Calculated properties

When SrGeOsO5 (space group #15) is calculated with DFT-r2SCAN, the density is 6.87 g/cm³, the energy above competing phases is 34 meV/atom and the cohesive energy is 5.44 eV/atom.
We ran DFT-r2SCAN on Ca2Al3As3S2 (space group #31) and found that its density is 3.20 g/cm³, its energy above competing phases is 61 meV/atom and its cohesive energy is 4.25 eV/atom.
We ran r²SCAN+rVV10 on the Ba-Hg-Ga compound BaHgGa (space group #194) and found that its density is 7.51 g/cm³, its energy above competing phases is 73 meV/atom, its cohesive energy is 2.52 eV/atom and its states at Fermi level is 0.52 per eV per atom.
We ran r²SCAN+rVV10 on Fe2HfBr10 (space group P2/c) and found that its density is 4.79 g/cm³, its energy above competing phases is 3 meV/atom and its cohesive energy is 3.43 eV/atom.
We ran DFT-r2SCAN on Ba2NiTeO6 (space group #166) and found that its density is 6.63 g/cm³, its energy above competing phases is -48 meV/atom and its cohesive energy is 4.92 eV/atom.
We ran DFT-r2SCAN on Li10N3Br (space group #187) and found that its density is 1.76 g/cm³, its energy above competing phases is -4 meV/atom and its cohesive energy is 2.89 eV/atom.
When the ytterbium cobalt phosphide YbCo4P12 (space group #204) is calculated with DFT-r2SCAN, the density is 5.55 g/cm³, the energy above competing phases is 69 meV/atom, the cohesive energy is 4.18 eV/atom and the states at Fermi level is 0.47 per eV per atom.
When the Pa-U-Ti compound PaUTi (space group #194) is calculated with DFT-r2SCAN, the density is 14.22 g/cm³, the energy above competing phases is 23 meV/atom, the cohesive energy is 5.53 eV/atom and the states at Fermi level is 0.65 per eV per atom.